Simulation summary

crystal, symmetry, system, theory, remark, result
NaRhTe2, R-3m, -, r2SCAN meta-GGA, -, volume 25.4 Å³/atom
In₂AlP₂As, "P3m1, No. 156", -3% (0001) biaxial strain, DFT (PBEsol), -, "energy relative to the unstrained cell 21.05 meV/atom; mean in-plane stress, positive in tension -4.718 GPa"
CsRbGeBr₃Cl, "I4mm, No. 107", -, HISS, -, theoretical band gap 2.00 eV
In3Al3N2Sb4, P3m1, -, PET-MAD-S 1.6 (machine-learned potential), -, volume 25.0 Å³/atom
HfPd2Ag, P4/mmm, -, HSE06 hybrid DFT, -, density of states within about 0.2 eV of the Fermi level 0.540 states/eV per atom; mean Fermi velocity 5.171 10⁵ m/s; elastic constant C11 217.5 GPa; elastic constant C12 84.42 GPa; elastic constant C13 142.7 GPa; elastic constant C33 194.0 GPa
Yb₆NbO₁₂, "R3̄, No. 148", -, MACE-MPA-0 (machine-learned potential), -, volume 13.4 Å³/atom
SrAg₂P, "I4̄m2, No. 119", -, r²SCAN+rVV10, -, theoretical band gap 0.00 eV
GeC, "R3m, No. 160", -, GFN1-xTB (tight binding), -, volume 12.4 Å³/atom
Zn₄Pt₂GaSi, "P6̄m2, No. 187", -, r²SCAN+rVV10+SOC, -, density of states within about 0.2 eV of the Fermi level 0.146 states/eV per atom
Sr₃Se₂Te, "P3̄m1, No. 164", -, PET-OMAD-S (machine-learned potential), -, volume 31.7 Å³/atom
CaZrBi₂, "R3̄m, No. 166", -2.4% uniaxial deformation along [11̄00], PET-OMat-S (machine-learned potential), without LO-TO splitting, highest zone-center phonon 173 cm-1
Cu₄S₃O, "I4̄2m, No. 121", external pressure of 5 GPa, PBEsol+DMFT, -, theoretical band gap 0.00 eV
Zr₆IrPd, "I4/mmm, No. 139", -, HSE12s, -, theoretical band gap 0.00 eV
Mo₆Sn₂O, "P3̄m1, No. 164", -, DFT (PBEsol), -, density of states within about 0.2 eV of the Fermi level 0.663 states/eV per atom; shear modulus (Hill average) 56.05 GPa; Young's modulus (Hill average) 155.5 GPa; elastic constant C11 320.3 GPa; elastic constant C12 205.1 GPa; elastic constant C13 173.2 GPa
3R-CuInO₂, -, -, SevenNet-0 (machine-learned potential), -, lowest optical phonon at the zone centre (negative if imaginary) 109.9 cm⁻¹
Al₈As₅Sb₃, "R3m, No. 160", -, optB88-vdW, -, hole mass (harmonic mean over directions) 0.289 m_e
Ca₂AuIn, "P4/mmm, No. 123", -, r2SCAN meta-GGA, -, density of states within about 0.2 eV of the Fermi level 0.582 states/eV per atom
PbHg2S3, Cc, on the lattice of CdHg2S3, SOGGA, "doubtful: a control may not isolate what it is meant to, or may not be quite as described", theoretical band gap 1.30 eV
Bi₄SSe₅, "C2/m, No. 12", -, r²SCAN+D3(BJ), doubtful: it includes the strain energy of another functional's geometry, formation energy -0.36 eV/atom
In₃Ga₃AlP₇, "R3m, No. 160", -, DFT (PBEsol), -, electron effective mass 0.10 m_e
TiNb₂Mn, "Immm, No. 71", -, DFT (PBEsol), without LO-TO splitting, highest zone-center phonon 273 cm-1
MoAl₃Cu₂, "P4/mmm, No. 123", -, PET-MAD-S 1.6 (machine-learned potential), without LO-TO splitting, highest zone-center phonon 314 cm-1
Ti₂Au, "I4/mmm, No. 139", -, DFT (PBEsol), -, elastic Debye temperature 309.4 K
Ni3Pd, Pm-3m, on the lattice of Ni3Fe, r2SCAN meta-GGA, -, density of states within about 0.2 eV of the Fermi level 1.214 states/eV per atom; mean Fermi velocity 3.147 10⁵ m/s; spin polarisation near the Fermi level -76.94 %; largest spin moment on one atom 0.808 μB